Calculated properties

With r2SCAN with HSE06 band edges, we obtain for Ge on B's site in Ag3BO3 [R-3c] a trap level Et − Ev (+1/0) of 1.06 eV, a trap depth Ec − Et (+1/0) of 1.16 eV, a trap level Et − Ev (0/-1) of 1.63 eV and a trap depth Ec − Et (0/-1) of 0.59 eV. Calculations on Si on N's site in Al2(CN2)3 [R-3c] with r2SCAN with HSE06 band edges (remark: further charges may be stable) yield a number of unpaired spins in charge state +3 of 0.00, a number of unpaired spins in charge state +1 of 0.00, a number of unpaired spins in charge state 0 of 1 and a number of unpaired spins in charge state -1 of 0.00.